| Crystal | Symmetry | Method | Result |
|---|---|---|---|
| Ti₂HfSnS₈ | #21 | DFT-PBE | average distance between Hf and its 6 nearest neighbours 2.519 Å |
| HfTi2ZrS8 | P2/m | PBE+D3(BJ) | average distance between Hf and its 6 nearest neighbours 2.520 Å; average distance between Ti and its 6 nearest neighbours 2.440 Å |
| HfCl4 | P2/c | PBE+D3(BJ) | average distance between Hf and its 6 nearest neighbours 2.484 Å |
| HfTiTa₄Nb₂C₈ | #2 | DFT-r2SCAN | average distance between Hf and its 6 nearest neighbours 2.265 Å |
| HfZrTi₂O₈ | #3 | DFT-PBE | average distance between Hf and its 6 nearest neighbours 2.076 Å; average distance between Zr and its 6 nearest neighbours 2.094 Å |
| Sr3SnHfTiO9 | Amm2 | DFT-PBEsol | average distance between Hf and its 6 nearest neighbours 2.040 Å |
| Hf₄S₅Se₂Te | #8 | DFT-PBE | average distance between Hf and its 6 nearest neighbours 2.637 Å |
| HfGeSi2O8 | Pmmm | DFT-PBE | average distance between Hf and its 6 nearest neighbours 2.012 Å |
| HfGeZrTiO₈ | #6 | DFT-PBEsol | average distance between Hf and its 6 nearest neighbours 2.072 Å; average distance between Ge and its 6 nearest neighbours 1.943 Å |
| Hf₃SnZr₄S₁₆ | #12 | PBE+D3(BJ) | average distance between Hf and its 6 nearest neighbours 2.539 Å; average distance between Sn and its 6 nearest neighbours 2.580 Å |
| Hf₂GeSiO₈ | #12 | DFT-PBE | average distance between Hf and its 6 nearest neighbours 2.072 Å |
| HfZrSn₂S₈ | #21 | DFT-r2SCAN | average distance between Hf and its 6 nearest neighbours 2.534 Å |
| Cd₂HfSiO₆ | #8 | DFT-PBEsol | average distance between Hf and its 6 nearest neighbours 2.095 Å; average distance between Si and its 6 nearest neighbours 1.875 Å |
| SnHf₃O₈ | #3 | DFT-r2SCAN | average distance between Hf and its 6 nearest neighbours 2.086 Å |
| Hf2ZrSSe5 | Cm | PBE+D3(BJ) | average distance between Hf and its 6 nearest neighbours 2.638 Å; average distance between Zr and its 6 nearest neighbours 2.684 Å |
| BaSrHfZrO₆ | #8 | DFT-PBEsol | average distance between Hf and its 6 nearest neighbours 2.074 Å; average distance between Zr and its 6 nearest neighbours 2.094 Å |
| HfWO5 | Cc | DFT (LDA) | average distance between Hf and its 6 nearest neighbours 2.083 Å |
| SnHfGeSiO₈ | #44 | DFT-PBEsol | average distance between Hf and its 6 nearest neighbours 2.048 Å |